Computed values

Compound & Space group & Case & Method & Remark & Result \\
\hline
HfSiO4 & I41/amd & interstitial Br, in the lowest form on its migration path & PBEsol & a rival form or path lies close; not checked against measurements & lowest principal value of the elastic dipole (positive if it expands the crystal) (charge +1, Fermi level at the valence band top) 9.2 eV; middle principal value of the elastic dipole (positive if it expands the crystal) (charge +1, Fermi level at the valence band top) 23.2 eV; highest principal value of the elastic dipole (positive if it expands the crystal) (charge +1, Fermi level at the valence band top) 25.8 eV \\
alpha-Al$_2$O$_3$ & R$\bar{3}$c, #167 & (Va$_{Al}$–Zn$_{Al}$) defect complex, in its lowest form at each charge & DD-r2SCAN & the spin is unsure; the supercell may bias an open shell's anisotropy; not checked against measurements & lowest principal value of the elastic dipole (positive if it expands the crystal) (charge -1, Fermi level at the valence band top) 9.3 eV; middle principal value of the elastic dipole (positive if it expands the crystal) (charge -1, Fermi level at the valence band top) 18.3 eV; highest principal value of the elastic dipole (positive if it expands the crystal) (charge -1, Fermi level at the valence band top) 19.4 eV \\
zincite (OZn) & - & (Va$_{Zn}$–Ga$_{Zn}$) defect complex, in its lowest form at each charge & DD-r2SCAN & not checked against measurements & lowest principal value of the elastic dipole (positive if it expands the crystal) (charge -1, Fermi level at the valence band top) -0.9 eV; middle principal value of the elastic dipole (positive if it expands the crystal) (charge -1, Fermi level at the valence band top) 0.3 eV; highest principal value of the elastic dipole (positive if it expands the crystal) (charge -1, Fermi level at the valence band top) 0.5 eV \\
wurtzite AlN & - & (C$_{N}$–Be$_{Al}$) defect complex, in its lowest form at each charge & r2SCAN & the pair may not be bound; not checked against measurements & lowest principal value of the elastic dipole (positive if it expands the crystal) (charge -2, Fermi level at the valence band top) -12.1 eV; middle principal value of the elastic dipole (positive if it expands the crystal) (charge -2, Fermi level at the valence band top) 9.1 eV; highest principal value of the elastic dipole (positive if it expands the crystal) (charge -2, Fermi level at the valence band top) 9.4 eV \\
monoclinic HfO2 & P21/c & Nb on Hf's site next to interstitial F, in its lowest form at each charge & DD-r2SCAN & the supercell may bias an open shell's anisotropy; not checked against measurements & lowest principal value of the elastic dipole (positive if it expands the crystal) (charge -1, Fermi level at the valence band top) -0.9 eV; middle principal value of the elastic dipole (positive if it expands the crystal) (charge -1, Fermi level at the valence band top) 1.9 eV; highest principal value of the elastic dipole (positive if it expands the crystal) (charge -1, Fermi level at the valence band top) 5.7 eV \\
4H-CSi & P6$_3$mc, #186 & pair made of vanadium at the Si position and Sc at the Si position, in its lowest form at each charge & r2SCAN & not checked against measurements & lowest principal value of the elastic dipole (positive if it expands the crystal) (charge 0) 10.2 eV; middle principal value of the elastic dipole (positive if it expands the crystal) (charge 0) 18.5 eV; highest principal value of the elastic dipole (positive if it expands the crystal) (charge 0) 20.3 eV \\
beta-Ga$_2$O$_3$ & C2/m, #12 & (Zn$_{Ga}$–Zn$_{Ga}$) defect complex, in its lowest form at each charge & HSE06 & not checked against measurements & lowest principal value of the elastic dipole (positive if it expands the crystal) (charge 0) 3.0 eV; middle principal value of the elastic dipole (positive if it expands the crystal) (charge 0) 8.3 eV; highest principal value of the elastic dipole (positive if it expands the crystal) (charge 0) 15.7 eV \\
zinc-blende GaSb & F-43m & Ga on Sb's site next to a vacancy of Sb, in its lowest form at each charge & HSE06 & not checked against measurements & lowest principal value of the elastic dipole (positive if it expands the crystal) (charge 0) -16.2 eV; middle principal value of the elastic dipole (positive if it expands the crystal) (charge 0) -4.3 eV; highest principal value of the elastic dipole (positive if it expands the crystal) (charge 0) -0.9 eV \\